Formula	System	Functional	Remark	Result
amorphous In-Ga oxide (In:Ga = 2:1)	In atom (bonded to 5 O; 3.82 Å from the defect) at an O vacancy holding one H (charge +1; as H on metal; the missing O was bonded to 2 In and 1 Ga; nearest metals Ga at 1.9 Å, In at 2.1 Å, In at 2.2 Å, In at 3.4 Å and In at 3.6 Å)	HSE06 on r²SCAN geometries	such values missed their lab check, which had only other elements; a learned potential made the glass; the sign means little, as η is near 1	quadrupole coupling C_Q of ¹¹⁵In 378 MHz
a-InGaO (In:Ga = 1:5)	In atom (bonded to 5 O; 3.90 Å from the defect) at interstitial H (charge -1; as a hydroxyl; nearest metals Ga at 2.3 Å, Ga at 2.5 Å, Ga at 2.6 Å, Ga at 2.7 Å and Ga at 2.9 Å)	HSE06 on r²SCAN geometries	such values missed their lab check, which had only other elements; a learned potential made the glass; metals trap two of the electrons, and in HSE06 such forms are almost never as stable as charge +1; includes a lasting rearrangement of the glass	quadrupole coupling C_Q of ¹¹⁵In -268 MHz
low-density amorphous InGaZnO4 (5.53 g/cm³)	In atom (bonded to 4 O; to 6 O without the defect; 2.31 Å from the defect) at an O vacancy with one H 3.2 Å away (charge -1; as H on metal; the missing O was bonded to 3 In and 1 Ga; the metals nearest to the vacant site are Zn at 1.4 Å, In at 1.8 Å, In at 2.3 Å, Ga at 3.0 Å and Ga at 3.5 Å)	HSE06 on r²SCAN geometries	such values missed their lab check, which had only other elements; a learned potential made the glass; metals trap two of the electrons, and in HSE06 such forms are almost never as stable as charge +1; includes a lasting rearrangement of the glass	quadrupole coupling C_Q of ¹¹⁵In -187 MHz
amorphous In-Zn oxide (In:Zn = 1:3)	In atom (bonded to 5 O; 3.84 Å from the defect) at interstitial H (charge +1; as a hydroxyl; nearest metals Zn at 2.4 Å, In at 2.5 Å, Zn at 2.5 Å, In at 2.6 Å and Zn at 3.0 Å)	LAK on r²SCAN geometries	such values missed their lab check, which had only other elements; a learned potential made the glass	quadrupole coupling C_Q of ¹¹⁵In -233 MHz
a-InZnO (In:Zn = 1:1)	In atom (bonded to 6 O; 3.49 Å from the defect) at an O vacancy holding one H (charge +1; as H on metal; the missing O was bonded to 1 In and 3 Zn; nearest metals In at 1.8 Å, Zn at 2.1 Å, Zn at 2.3 Å, Zn at 3.1 Å and Zn at 3.3 Å)	HSE06 on r²SCAN geometries	such values missed their lab check, which had only other elements; a learned potential made the glass; includes a lasting rearrangement of the glass	quadrupole coupling C_Q of ¹¹⁵In 172 MHz
amorphous In-Ga-Zn oxide (In:Ga:Zn = 2:1:2)	In atom (bonded to 5 O at 2.12 to 2.25 Å), defect-free, quenched sample 5	r2SCAN	such values missed their lab check, which had only other elements; a learned potential made the glass	quadrupole coupling C_Q of ¹¹⁵In -142 MHz; field-gradient asymmetry η 0.82
a-InGaO (In:Ga = 1:2)	In atom (bonded to 6 O at 2.11 to 2.37 Å), quenched structure 7, no defects	r2SCAN	such values missed their lab check, which had only other elements; a learned potential made the glass	quadrupole coupling C_Q of ¹¹⁵In 252 MHz; field-gradient asymmetry η 0.33
amorphous indium gallium zinc oxide with an atomic ratio of In:Ga:Zn = 4:1:1	In atom (bonded to 5 O at 2.03 to 2.53 Å), quenched structure 7, no defects	HSE06 on r²SCAN geometries	such values missed their lab check, which had only other elements; a learned potential made the glass	quadrupole coupling C_Q of ¹¹⁵In 263 MHz
amorphous indium gallium zinc oxide with an atomic ratio of In:Ga:Zn = 1:3:6	In atom (bonded to 5 O; 3.14 Å from the defect) at an O vacancy holding two H (charge +2; as one H on metal and a hydroxyl; the missing O was bonded to 3 In and 1 Zn; nearest metals In at 2.2 Å, In at 2.4 Å, Zn at 2.5 Å, In at 3.1 Å and In at 3.2 Å)	LAK on r²SCAN geometries	such values missed their lab check, which had only other elements; a learned potential made the glass	quadrupole coupling C_Q of ¹¹⁵In -187 MHz
a-InGaO (In:Ga = 1:1)	In atom (with a share of the trapped electrons; neighbours O at 2.14, 2.23 and 2.24 Å; nearest metal In at 2.93 Å; 2.0 Å from the defect) at an O vacancy with one H 3.7 Å away (charge -1; as H on metal; the missing O was bonded to 1 In and 2 Ga; the metals nearest to the vacant site are In at 1.5 Å, In at 2.0 Å, In at 2.4 Å, In at 3.3 Å and Ga at 3.3 Å)	r2SCAN	such values missed their lab check, which had only other elements; a learned potential made the glass; it may ionize in a larger cell; metals trap two of the electrons, and in HSE06 such forms are almost never as stable as charge +1	quadrupole coupling C_Q of ¹¹⁵In -257 MHz; field-gradient asymmetry η 0.24
amorphous indium gallium zinc oxide with an atomic ratio of In:Ga:Zn = 3:2:1	In atom (neighbours O at 2.14, 2.15, 2.16, 2.20, 2.45 and 2.51 Å; nearest metal In at 3.17 Å; 2.19 Å from the defect) at an O vacancy (charge +2; the missing O was bonded to 2 In, 1 Ga and 1 Zn; nearest metals Ga at 2.0 Å, In at 2.1 Å, Zn at 2.2 Å, In at 2.2 Å and In at 3.4 Å)	r2SCAN	such values missed their lab check, which had only other elements; a learned potential made the glass	quadrupole coupling C_Q of ¹¹⁵In -183 MHz; field-gradient asymmetry η 0.84
amorphous indium gallium zinc oxide with an atomic ratio of In:Ga:Zn = 5:1:3	In atom (bonded to 6 O at 2.11 to 2.27 Å), quenched structure 6, no defects	HSE06 on r²SCAN geometries	such values missed their lab check, which had only other elements; a learned potential made the glass	quadrupole coupling C_Q of ¹¹⁵In -179 MHz
amorphous indium gallium zinc oxide with an atomic ratio of In:Ga:Zn = 3:1:2	In atom (bonded to 6 O; 2.79 Å from the defect) at interstitial H (charge -1; as a hydroxyl; nearest metals Ga at 2.3 Å, In at 2.6 Å, In at 2.8 Å, In at 2.8 Å and Ga at 3.0 Å)	r2SCAN	such values missed their lab check, which had only other elements; a learned potential made the glass; it may ionize in a larger cell; metals trap two of the electrons, and in HSE06 such forms are almost never as stable as charge +1	quadrupole coupling C_Q of ¹¹⁵In -97 MHz; field-gradient asymmetry η 0.51
amorphous In-Ga-Zn oxide (In:Ga:Zn = 10:1:1)	In atom (neighbours O at 2.09, 2.15, 2.16 and 2.21 Å; H at 1.74 Å; nearest metal Zn at 3.12 Å; 1.74 Å from the defect) at an O vacancy holding one H (charge -1; as H on metal; the missing O was bonded to 4 In; nearest metals In at 2.0 Å, In at 2.0 Å, In at 2.5 Å, In at 2.5 Å and Zn at 3.4 Å)	r2SCAN	such values missed their lab check, which had only other elements; a learned potential made the glass; it may ionize in a larger cell; metals trap two of the electrons, and in HSE06 such forms are almost never as stable as charge +1	quadrupole coupling C_Q of ¹¹⁵In -384 MHz; field-gradient asymmetry η 0.53
amorphous indium gallium zinc oxide with an atomic ratio of In:Ga:Zn = 1:3:2	In atom (with a share of the trapped electrons; neighbours O at 2.19, 2.26, 2.28, 2.33 and 2.39 Å; nearest metal Zn at 2.76 Å; 1.8 Å from the defect) at an O vacancy (charge 0; the missing O was bonded to 1 In and 2 Zn; nearest metals Zn at 1.8 Å, In at 1.8 Å, Zn at 1.8 Å, In at 3.4 Å and In at 3.4 Å)	LAK on r²SCAN geometries	such values missed their lab check, which had only other elements; a learned potential made the glass; the sign means little, as η is near 1	quadrupole coupling C_Q of ¹¹⁵In -216 MHz; field-gradient asymmetry η 0.92
amorphous indium gallium zinc oxide with an atomic ratio of In:Ga:Zn = 2:1:1	In atom (bonded to 6 O; to 5 O without the defect; 3.64 Å from the defect) at an O vacancy with one H 2.6 Å away (charge -1; as H on metal; the missing O was bonded to 1 In, 1 Ga and 2 Zn; the metals nearest to the vacant site are Ga at 1.6 Å, In at 1.7 Å, Zn at 2.2 Å, Zn at 2.3 Å and Zn at 3.6 Å)	HSE06 on r²SCAN geometries	such values missed their lab check, which had only other elements; a learned potential made the glass; metals trap two of the electrons, and in HSE06 such forms are almost never as stable as charge +1	quadrupole coupling C_Q of ¹¹⁵In 306 MHz
a-InZnO (In:Zn = 5:1)	In atom (bonded to 6 O; 2.96 Å from the defect) at an O vacancy holding two H (charge +2; as one H on metal and a hydroxyl; the missing O was bonded to 3 In; nearest metals In at 1.9 Å, In at 2.2 Å, In at 2.7 Å, In at 3.1 Å and In at 3.3 Å)	HSE06 on r²SCAN geometries	such values missed their lab check, which had only other elements; a learned potential made the glass	quadrupole coupling C_Q of ¹¹⁵In 202 MHz
amorphous indium gallium zinc oxide with an atomic ratio of In:Ga:Zn = 3:1:1	In atom (bonded to 5 O at 2.04 to 2.19 Å), quenched structure 7, no defects	r2SCAN	such values missed their lab check, which had only other elements; a learned potential made the glass	quadrupole coupling C_Q of ¹¹⁵In 309 MHz; field-gradient asymmetry η 0.35
a-InZnO (In:Zn = 2:1)	In atom (bonded to 5 O; to 6 O without the defect; 2.61 Å from the defect) at an O vacancy (charge +2; the missing O was bonded to 3 In and 1 Zn; nearest metals In at 2.3 Å, In at 2.3 Å, In at 2.6 Å, Zn at 2.7 Å and In at 3.3 Å)	LAK on r²SCAN geometries	such values missed their lab check, which had only other elements; a learned potential made the glass; includes a lasting rearrangement of the glass	quadrupole coupling C_Q of ¹¹⁵In 286 MHz
amorphous indium gallium zinc oxide with an atomic ratio of In:Ga:Zn = 2:1:3	In atom (bonded to 6 O; 3.84 Å from the defect) at interstitial H (charge +1; as a hydroxyl; nearest metals In at 2.5 Å, Zn at 2.6 Å, In at 2.6 Å, Zn at 2.7 Å and Zn at 2.8 Å)	r2SCAN	such values missed their lab check, which had only other elements; a learned potential made the glass	quadrupole coupling C_Q of ¹¹⁵In 188 MHz; field-gradient asymmetry η 0.51
amorphous In-Zn oxide (In:Zn = 1:2)	In atom (bonded to 5 O at 2.09 to 2.22 Å) (the higher in coupling of 2 such), defect-free, quenched sample 7	r2SCAN	such values missed their lab check, which had only other elements; a learned potential made the glass	quadrupole coupling C_Q of ¹¹⁵In 198 MHz; field-gradient asymmetry η 0.72
amorphous indium gallium zinc oxide with an atomic ratio of In:Ga:Zn = 2:3:1	In atom (bonded to 5 O; 2.59 Å from the defect) at interstitial H (charge -1; as a hydroxyl; nearest metals In at 2.6 Å, Ga at 2.6 Å, In at 2.7 Å, Ga at 2.8 Å and In at 2.8 Å)	HSE06 on r²SCAN geometries	such values missed their lab check, which had only other elements; a learned potential made the glass; metals trap two of the electrons, and in HSE06 such forms are almost never as stable as charge +1; includes a lasting rearrangement of the glass	quadrupole coupling C_Q of ¹¹⁵In 401 MHz
amorphous indium gallium zinc oxide with an atomic ratio of In:Ga:Zn = 1:2:1	In atom (bonded to 5 O at 2.04 to 2.19 Å), quenched structure 8, no defects	HSE06 on r²SCAN geometries	such values missed their lab check, which had only other elements; a learned potential made the glass	quadrupole coupling C_Q of ¹¹⁵In 302 MHz
a-InGaO (In:Ga = 3:1)	In atom (bonded to 6 O; to 7 O without the defect; 3.25 Å from the defect) at an O vacancy with one H 3.7 Å away (charge -1; as H on metal; the missing O was bonded to 2 In and 1 Ga; the metals nearest to the vacant site are In at 2.0 Å, In at 2.0 Å, In at 3.4 Å, In at 3.4 Å and In at 3.5 Å)	LAK on r²SCAN geometries	such values missed their lab check, which had only other elements; a learned potential made the glass; metals trap two of the electrons, and in HSE06 such forms are almost never as stable as charge +1	quadrupole coupling C_Q of ¹¹⁵In 156 MHz